hexagonal La-Zr-Ni-Ga compound LaZrNi4Ga2 in P-6m2 by MACE-MPA-0 (machine-learned potential) => lowest ω_opt(Γ) (< 0 if imaginary) 76.09 1/cm
GeTe2 in P41212 by PBEsol => lowest ω_opt(Γ) (< 0 if imaginary) 27.59 1/cm